bulk monoclinic (P21/c) HfO2, clamped to the polar phase's lattice in its (001) plane, twofold axis a along the polar phase's long axis
functional: PBEsol on r²SCAN+rVV10 geometries
remark: not checked against measurements
energy relative to the polar phase at that lattice: -53 meV per formula unit

bulk monoclinic (P21/c) Hf0.5Zr0.5O2, ordered alloy, clamped to the polar phase's lattice in its (001) plane, twofold axis a along the polar phase's long axis
functional: LDA on r²SCAN+rVV10 geometries
remark: not checked against measurements
energy relative to the polar phase at that lattice: -41 meV per formula unit